Calculated properties

compound & space group & system & method & remark & result \\
\hline
Cr2S6Ta & P-31m, No. 162 & - & vdW-DF-cx & - & electronic density of states near the Fermi level (within about 0.4 eV) 0.450 states/eV per atom; spin polarization around the Fermi energy 76.06 %; largest on-site spin moment 2.619 Bohr magnetons \\
In4Pd5Sc & P4/mmm, No. 123 & neutral Pd vacancy defect (Vac_Pd) (site 1 of 3), calculated in a cell of 40 atoms & PBEsol & - & electronic density of states near the Fermi level (within about 0.4 eV) 0.398 states/eV per atom \\
BaSrAg6In & P3m1 & - & OFR2 & - & volume 23.3 Å³/atom \\
MgSTe3Zn3 & Amm2, No. 38 & neutral Mg vacancy defect (Vac_Mg), calculated in a cell of 32 atoms & PBEsol & doubtful: the moment doesn't fit the electron count, so bands are partly filled on this k-mesh & net spin magnetisation per cell 0.636 Bohr magnetons; largest on-site spin moment 0.082 Bohr magnetons \\